Simulation summary

β-aluminium titanate [Cmcm] was studied in DFT-r2SCAN, where its MFP below which phonons contribute 50% of κ_lat at 300 K (r²SCAN, BTE) equals 88.9 nm and its four-phonon contribution to the total scattering rate of heat-carrying phonons at 300 K (BTE, r2SCAN) equals 8.0 %.
Within DFT-r2SCAN, Ag2FeSe4Sn [I-42m] is found to have a MFP below which phonons contribute 50% of κ_lat at 300 K (r²SCAN, BTE) of 35.2 nm and a four-phonon contribution to the total scattering rate of heat-carrying phonons at 300 K (BTE, r2SCAN) of 30.4 %.
Within DFT-r2SCAN, AgBa6O2 [C2/c] is found to have a MFP below which phonons contribute 50% of κ_lat at 300 K (r²SCAN, BTE) of 10.3 nm and a four-phonon contribution to the total scattering rate of heat-carrying phonons at 300 K (BTE, r2SCAN) of 6.8 %.
bismuth antimonide [R3m] was studied in r2SCAN+rVV10, where its MFP below which phonons contribute 50% of κ_lat at 300 K (r²SCAN, BTE) equals 30.1 nm and its four-phonon contribution to the total scattering rate of heat-carrying phonons at 300 K (BTE, r2SCAN) equals 32.7 %.
Within DFT-r2SCAN, O7RuY3 [C2221] is found to have a MFP below which phonons contribute 50% of κ_lat at 300 K (r²SCAN, BTE) of 17.3 nm and a four-phonon contribution to the total scattering rate of heat-carrying phonons at 300 K (BTE, r2SCAN) of 20.4 %.
EuI6Pb2 [R-3m] was studied in r2SCAN+rVV10, where its MFP below which phonons contribute 50% of κ_lat at 300 K (r²SCAN, BTE) equals 11.7 nm and its four-phonon contribution to the total scattering rate of heat-carrying phonons at 300 K (BTE, r2SCAN) equals 20.3 %.
Within DFT-r2SCAN, CHf3Pd [Cmcm] is found to have a MFP below which phonons contribute 50% of κ_lat at 300 K (r²SCAN, BTE) of 28.3 nm and a four-phonon contribution to the total scattering rate of heat-carrying phonons at 300 K (BTE, r2SCAN) of 5.6 %.
As2Gd3Te [P-3m1] was studied in DFT-r2SCAN, where its MFP below which phonons contribute 50% of κ_lat at 300 K (r²SCAN, BTE) equals 58.5 nm and its four-phonon contribution to the total scattering rate of heat-carrying phonons at 300 K (BTE, r2SCAN) equals 8.7 %.
Within DFT-r2SCAN, HfAsTe [Immm] is found to have a MFP below which phonons contribute 50% of κ_lat at 300 K (r²SCAN, BTE) of 37.2 nm and a r2SCAN four-phonon scattering fraction for heat-carrying modes at 300 K of 7.04 %.
α-iron trifluoride was studied in r2SCAN+rVV10, where its MFP below which phonons contribute 50% of κ_lat at 300 K (r²SCAN, BTE) equals 15.9 nm and its four-phonon contribution to the total scattering rate of heat-carrying phonons at 300 K (BTE, r2SCAN) equals 10.0 %.
Within r2SCAN+rVV10, ordered InSb0.5As0.5 [I-42d] is found to have a MFP below which phonons contribute 50% of κ_lat at 300 K (r²SCAN, BTE) of 422.4 nm and a four-phonon contribution to the total scattering rate of heat-carrying phonons at 300 K (BTE, r2SCAN) of 18.5 %.
Within r2SCAN+rVV10, tin sesquioxide [R-3] is found to have a MFP below which phonons contribute 50% of κ_lat at 300 K (r²SCAN, BTE) of 186.0 nm and a four-phonon contribution to the total scattering rate of heat-carrying phonons at 300 K (BTE, r2SCAN) of 4.0 %.